Calculations on 2H-phase WS2 (P63/mmc) with 12.5% substitution of V for W (dopant density 2.3×10²¹ cm⁻³) (layered bulk crystal, periodic neutral dopants, pristine r2SCAN+rVV10 cell, no SOC) with r2SCAN on r2SCAN+rVV10 geometries (remark: not checked against measurements) yield a mean energy of the second-lowest majority-spin V d level in the valence band (above the valence band edge) of -0.580 eV, a bottom of the second-lowest majority-spin V d level in the valence band (above the valence band edge) of -0.740 eV, a top of the second-lowest majority-spin V d level in the valence band (above the valence band edge) of -0.030 eV, a filling of the second-lowest majority-spin V d level in the valence band of 53 % and a share on V of the second-lowest majority-spin V d level in the valence band of 31 %.